Computed values

We ran HSE06+D3 on C18H10Cl2Bi2 [P2_1/c, No. 14] and found that its average distance from the Bi site to its first coordination shell is 1.819 Å.

When Li2Se2BiPS2 [Pm, No. 6] is calculated with PBEsol, the average distance from the Bi site to its first coordination shell is 2.482 Å.

We ran PBEsol on Lu3Bi3Al2N [Fmm2, No. 42] (remark: doubtful: a label or description may not fit the structure that was computed) and found that its average distance from the Bi site to its first coordination shell is 3.157 Å.

We ran r2SCAN on Zr4FeNiBi2 [Pm, No. 6] and found that its average distance from the Bi site to its first coordination shell is 2.937 Å.

When LiBi3O8 [C2/m, No. 12] is calculated with r2SCAN, the average distance from the Bi site to its first coordination shell is 2.066 Å.

We ran r2SCAN on Cu3Ag3Sn2Bi2 [Pm] and found that its average distance from the Bi site to its first coordination shell is 2.990 Å.

We ran r2SCAN on Pt2BiN3 [P21] and found that its average distance from the Bi site to its first coordination shell is 2.339 Å.